Computed values

compound & symmetry & theory & result \\
\hline
Zintl phase TlNa & - & r²SCAN & density ρ 7.19 g/cm³; formation energy with respect to competing phases -15 meV/atom; atomization energy per atom 1.75 eV per atom; DOS at the Fermi level 0.26 per eV per atom \\
Al16Pt7Li6 & #225 & r²SCAN & average volume per atom 15.6 Å^3/atom \\
GeAsSe & #38 & r2SCAN+rVV10 & enthalpy of formation -0.12 eV per atom \\
KGeI3 & Cc & r2SCAN+rVV10 & net spin moment 0.00 Bohr magnetons per atom \\